Relaxed structures from a DFT study of Zn substituting for Cu at the (112)[1-10] symmetric tilt grain boundary in θ-CuAl2

They can include metastable forms and reference structures, such as a clean host or a free molecule. Learned potentials proposed many of the starting structures, and made any amorphous part.

A bicrystal and its third vector (Al92Cu45Zn), relaxed in r2SCAN:
138
Lattice="8.4873 4.8752 0.0088 0 9.7504 0.0044 0.0189 0.0109 24.1899" pbc="T T T"
Cu 2.208 10.486 0.026
Al 5.26 6.214 0.24
Cu 5.405 8.657 0.211
Al 5.38 11.345 0.302
Al 1.02 3.465 0.849
Al 1.048 8.431 1.068
Cu 7.336 7.244 1.545
Cu 3.236 2.308 1.649
Cu 3.237 7.181 1.644
Cu 7.444 12.091 1.563
Al 6.687 4.676 1.799
Al 3.844 9.614 1.835
Al 3.941 4.647 1.854
Al 6.828 9.652 1.851
Al 1.085 1.118 2.41
Al 1.131 5.88 2.399
Al 5.322 7.293 3.089
Al 5.346 12.128 3.077
Cu 7.453 6.048 3.744
Al 2.423 3.537 3.83
Cu 3.229 6.005 3.82
Al 2.439 8.408 3.83
Al 8.254 8.434 3.795
Cu 3.221 10.898 3.836
Cu 7.492 10.933 3.8
Al 8.258 13.334 3.775
Al 5.352 4.736 4.462
Al 5.353 9.616 4.472
Al 1.096 1.231 5.229
Al 1.115 6.104 5.235
Cu 7.472 4.852 5.847
Al 3.998 2.387 5.907
Cu 3.224 4.815 5.918
Al 3.996 7.257 5.901
Al 6.707 7.288 5.867
Cu 3.231 9.702 5.908
Cu 7.47 9.726 5.874
Al 6.699 12.17 5.874
Al 1.098 3.583 6.539
Al 1.098 8.454 6.525
Al 5.35 4.915 7.278
Al 5.353 9.804 7.311
Al 8.284 6.148 7.915
Al 8.267 11.026 7.939
Cu 3.228 3.63 8.019
Al 2.44 6.081 8
Cu 3.219 8.492 7.986
Cu 7.474 8.526 7.961
Al 2.452 10.966 7.986
Cu 7.478 13.404 7.955
Al 5.346 7.267 8.619
Al 5.359 12.146 8.664
Al 1.088 3.693 9.338
Al 1.091 8.72 9.315
Al 6.678 5.023 9.785
Al 6.765 9.879 9.873
Al 3.913 9.699 10.007
Cu 3.219 2.373 10.145
Al 3.838 4.822 10.111
Cu 3.19 7.297 10.142
Cu 7.418 7.383 10.204
Cu 7.391 12.316 10.262
Al 1.037 6.155 10.705
Al 1.141 1.404 11.063
Al 5.336 6.701 11.401
Al 5.222 11.468 11.447
Al 0.071 3.91 11.889
Al 0.27 8.782 11.871
Zn 6.182 4.13 12.065
Cu 6.067 9.096 12.066
Cu 3.074 5.992 12.293
Al 3.255 8.441 12.341
Al 3.122 3.304 12.395
Al 7.503 11.166 12.976
Al 7.473 6.231 13.16
Cu 1.078 2.555 13.672
Cu 1.173 7.418 13.666
Cu 5.27 7.438 13.749
Cu 5.274 12.354 13.747
Al 1.654 5.002 13.949
Al 1.834 9.973 13.912
Al 4.547 5.052 14.021
Al 4.584 9.993 13.966
Al 7.386 8.755 14.506
Al 7.445 13.535 14.538
Al 3.166 2.522 15.187
Al 3.19 7.367 15.213
Al 0.264 1.318 15.888
Cu 1.022 3.719 15.907
Cu 5.304 3.747 15.945
Al 0.261 6.221 15.911
Al 6.09 6.235 15.933
Cu 1.073 8.608 15.867
Cu 5.291 8.641 15.927
Al 6.097 11.111 15.942
Al 3.162 5.031 16.589
Al 3.172 9.919 16.58
Al 7.403 8.547 17.344
Al 7.425 13.422 17.349
Al 1.818 2.484 17.984
Cu 1.05 4.927 17.98
Cu 5.292 4.952 18.018
Al 1.818 7.368 17.985
Al 4.531 7.394 18.015
Cu 1.05 9.801 17.965
Cu 5.295 9.835 18.027
Al 4.523 12.267 18.018
Al 7.42 6.199 18.64
Al 7.421 11.072 18.65
Al 3.172 4.857 19.418
Al 3.168 9.737 19.404
Al 0.244 3.625 20.043
Al 0.255 8.51 20.049
Cu 1.043 1.246 20.067
Al 6.078 3.693 20.099
Cu 1.046 6.123 20.064
Cu 5.296 6.157 20.105
Al 6.07 8.576 20.114
Cu 5.296 11.024 20.123
Al 3.165 2.509 20.744
Al 3.172 7.397 20.739
Al 7.422 5.953 21.431
Al 7.437 10.942 21.453
Al 1.764 4.761 21.964
Al 1.794 9.67 21.974
Al 4.592 4.946 22.141
Cu 5.322 7.374 22.243
Al 4.649 9.857 22.225
Cu 5.321 12.283 22.238
Cu 1.115 2.359 22.342
Cu 1.118 7.264 22.292
Al 7.48 8.496 22.861
Al 7.398 13.252 23.15
Al 3.281 3.062 23.508
Al 3.181 7.999 23.516
Al 0.022 5.876 23.984
Al 8.298 5.871 23.968
Cu 2.543 5.535 24.114
